Calculated properties

Calculations on MgNi2Te3 [P6322] with SCAN yield a D(E) averaged from about 0.4 eV below to about 0.4 eV above E_F of 0.574 states/eV per atom.
Calculations on Al3Co6MoHf2 [P4/mmm] (on the lattice of Ti2MoCo6Al3) with DFT (PBEsol) yield a D(E) averaged from about 0.4 eV below to about 0.4 eV above E_F of 0.795 states/eV per atom, a spin polarization P close to the Fermi level of -0.54 % and a highest spin magnetic moment among all atomic sites of 0.341 μB.
With HSE06 hybrid DFT, we obtain for PdSiTe [Pca2_1] (+3% biaxial strain in the (100) plane) (remark: doubtful: the average over energy may be far from the value at the Fermi level itself, and can even change the other way) a D(E) averaged from about 0.4 eV below to about 0.4 eV above E_F of 0.151 states/eV per atom.
Calculations on SrMn7O12 [Im-3] with DFT (PBEsol) yield a D(E) averaged from about 0.4 eV below to about 0.4 eV above E_F of 0.318 states/eV per atom and a highest spin magnetic moment among all atomic sites of 3.732 μB.